Within DFT-PBEsol, MoW4Nb [Cmm2, no. 35] is found to have a volume of 15.9 Å³ per atom.

Within DFT-r2SCAN, Co substituting for Cu in L12 CuPd3 (substitution level 1/8) is found to have a lattice constant a of 3.839 Å, a mean distance from the doped site to its 12 nearest neighbours of 2.715 Å and a change in volume per atom of 0.164 %.

the Pd5Rh(010) surface [Cmmm, no. 65] (slab thickness = 11.6 Å) was studied in DFT-r2SCAN, where its surface energy equals 1.71 J/m².

Within HSEsol, a film with its surfaces parallel to the (001) planes of MnZrGe (around 14 Å in thickness, indices relative to the ordered structure's axes, outermost Zr exchanged for Ti) is found to have a work function of 4.38 eV.